Simulation summary

Sc6Pb5 (#72), r2SCAN structure, axes c < a < b by r2SCAN with spin–orbit coupling => ballistic conductance per area (across the (001) plane) 0.107 ×10¹⁵ S/m², ballistic conductance per area (across the (100) plane) 0.116 ×10¹⁵ S/m², ballistic conductance per area (across the (010) plane) 0.110 ×10¹⁵ S/m², ballistic conductance per area (across the (110) plane) 0.117 ×10¹⁵ S/m², ballistic conductance per area (across the (101) plane) 0.117 ×10¹⁵ S/m², ballistic conductance per area (across the (011) plane) 0.111 ×10¹⁵ S/m²
low-density SiO2 glass, one NH3 molecule, at one cell's lowest site, centred 2.32 Å from the nearest atom of the undisturbed glass, closest contact H to O 1.94 Å by r2SCAN+rVV10 (remark: not checked against measurements; the glass is a bond-switching model) => solution energy (from the free gas, negative if bound) -0.68 eV, zero-point correction to the solution energy 0.17 eV
gas-phase ligand-exchange reaction GaF3 + BH3 → GaHF2 + BH2F by transition-state theory with Eckart tunneling on ωB97M-V//ωB97X-D3(BJ) (remark: not checked against measurements; in ωB97M-V at 300 °C it's limited by collisions, so only an upper bound; overstated, as the saddle lies below the reactants) => log10 of the reaction probability per collision (100 °C, high-pressure limit) 0.0, log10 of the reaction probability per collision (200 °C, high-pressure limit) 0.0, log10 of the reaction probability per collision (300 °C, high-pressure limit) 0.0, log10 of the reaction probability per collision (400 °C, high-pressure limit) 0.0
atomic Cl adsorbed on chlorinated monoclinic HfO2(-111), with 2.3 terminal Cl and 6.9 bridging Cl per nm², coverage 0.76 per nm² by r2SCAN+rVV10 => deformation energy of the surface 0.08 eV, interaction energy of the deformed adsorbate and surface -0.64 eV, nonlocal dispersion term of the adsorption energy -0.13 eV, zero-point energy change on adsorption 0.02 eV, highest harmonic wavenumber of the adsorbate 147 cm-1